{"formula": "Ta4Mo3", "sg": "I4/mmm", "case": "+2% uniaxial strain along [100]", "xc": "PBEsol", "density of states within about 0.2 eV of the Fermi level [states/eV per atom]": 0.784, "energy relative to the unstrained cell [meV/atom]": 4.496, "uniaxial stress, positive in tension [GPa]": 4.936}
{"formula": "Ga2AlP3", "sg": "Cm, monoclinic", "case": "ordered Cm structure with 44% unlike-atom pairs", "xc": "PBEsol", "formation energy [eV/atom]": -0.5}
{"formula": "Hf3InO", "sg": "Cmcm, orthorhombic", "case": "(001)-plane biaxial strain: +3%", "xc": "r²SCAN", "volume [Å³/atom]": 18}
{"formula": "Ti6CoZn", "sg": "I4/mmm, tetragonal", "xc": "PBEsol", "magnetic moment [μB/atom]": 0.1}
{"formula": "TiCoPtAl", "sg": "F-43m", "xc": "LDA", "density of states within about 0.2 eV of the Fermi level [states/eV per atom]": 1.017, "mean Fermi velocity [10⁵ m/s]": 2.376, "spin polarisation near the Fermi level [%]": -16.46, "largest spin moment on one atom [μB]": 0.728}
{"formula": "L12 TiPd3", "case": "(111)-plane biaxial strain: +1.2%", "xc": "SevenNet-l3i5 (machine-learned potential)", "energy relative to the unstrained cell [meV/atom]": 3.448, "mean in-plane stress, positive in tension [GPa]": 2.945}
{"formula": "C5H4N2O3Se2", "sg": "P-1", "case": "at 2 GPa", "xc": "HSE06+D3", "computed band gap [eV]": 2.9}
{"formula": "InAl4BAs6", "sg": "P3m1, trigonal", "xc": "AM05", "remark": "doubtful: it includes the strain energy of another functional's geometry", "formation energy [eV/atom]": -0.2}